DFT results

- SiGe3H, sheet, with Br for the outermost H: HSE06 hybrid DFT ionization potential 5.76 eV
- wurtzite MgTe, (10-10) surface plane, 4.0 Å slab: SCAN ionization potential 6.07 eV
- trigonal BeZn<sub>2</sub>SSe<sub>2</sub> (P3m1, #156), (11-20) surface plane, 3.8 Å slab: r2SCAN meta-GGA ionization potential 6.43 eV
- rhombohedral InGaMgO<sub>4</sub> (R3m, #160), (11-20) surface plane, 5.0 Å slab: r2SCAN meta-GGA ionization potential 6.03 eV
- orthorhombic Ga<sub>3</sub>Al<sub>2</sub>P<sub>3</sub>As<sub>2</sub> (Imm2, #44), (100) surface plane, 3.9 Å slab: DFT (PBEsol) ionization potential 5.52 eV
- trigonal ScIn<sub>2</sub>Al<sub>3</sub>N<sub>6</sub> (P31m, #157), (10-10) surface plane, 4.9 Å slab: DFT (PBEsol) ionization potential 5.18 eV
- orthorhombic HInO<sub>2</sub> (Pmn2<sub>1</sub>, #31), (100) surface plane, 8.2 Å slab: DFT (PBE) ionization potential 6.19 eV
- AsPTe3 (C2/m), sheet, 1 layer: PBE+D3(BJ) ionization potential 4.45 eV